DFT results

Within PBE, the (110) surface of CoNi2Cu3 (Pmmm) (8.2 Å film) is found to have a surface energy of 1.67 J/m2.
The (001) surface of rock-salt AgCl (Fm-3m) (10.9 Å film) was studied in r2SCAN, where its electron affinity equals 4.15 eV. Experiment gives AgCl (Fm-3m) an electron affinity of 3 eV.
zinc-blende AlAs (F-43m) was studied in PBE+D3(BJ), where its mean electronic relative permittivity equals 9.470, its long-wavelength refractive index (mean over directions) equals 3.077 and its birefringence (extraordinary less ordinary index) equals 0.000. As measured, it has an electronic permittivity of 8.16 (zincblende) and a refractive index of 3.3 (zincblende, wavelength between 540 and 590 nm).
Within PET-OMat-S (machine-learned potential), a neutral Si vacancy in C11b NbSi2 (I4/mmm) (27-atom cell, Si-rich) is found to have a formation energy of 2.70 eV.
Within PBEsol, the (112̄0) face of Ag₂BrI (R3m, rhombohedral) (4.5 Å thick film) is found to have an electron affinity of 3.45 eV.
Within PBE, K₂Rb₃CsBr₆ (Cmmm, orthorhombic) is found to have a mean electronic relative permittivity of 2.836 and a long-wavelength refractive index (mean over directions) of 1.684.
Within PBE, the (110) surface of orthorhombic Sr2Ge (Pnma) (6.6 Å film) is found to have a work function of 2.77 eV.
Within PBE, CsCl-type cesium bromide (Pm3̄m, cubic) is found to have a lattice constant a of 4.392 Å, a density of 4.171 g/cm³, a mean distance to the nearest neighbour of 3.804 Å and a mean distance from Br to its 8 nearest neighbours of 3.804 Å. In experiments on CsBr (Pm-3m), a = 4.29 Å (CsCl type (B2), 298 K) and the density is 4.43 g/cm³ (CsCl type).
Within PBEsol, the (112̄0) face of ZnCdBeSe₃ (P3m1, trigonal) (7.9 Å thick film) is found to have an ionization energy of 5.80 eV.
A neutral Ta vacancy in MgTaNbO6 (P42nm) (36-atom cell) was studied in PBE, where its mean outward shift of the defect site's first shell of neighbours equals 0.257 Å and its largest shift of a host atom equals 0.655 Å.
Within SCAN, the (0001) face of tellurium (Te) (P3₁21, trigonal) (6.0 Å thick film) is found to have a surface energy of 0.23 J/m2.
Within PBEsol, the (100) face of CsCNO (Pnma, orthorhombic) (3.9 Å thick film) is found to have an electron affinity of 1.34 eV.